Calculated properties

| Formula | Space group | Method | E$_{onset}$ (direct absorption, α = 10/μm) [eV] | Absorption coefficient at 589 nm from direct transitions [per μm] | Photovoltaic efficiency limit of a 0.5 μm film from direct optical transitions [%] |
|---|---|---|---|---|---|
| Cs2NaBiBr6 | Fm-3m | r2SCAN+rVV10 shifted to the HSE06 gap | 4.24 | 0.00 | 0.0 |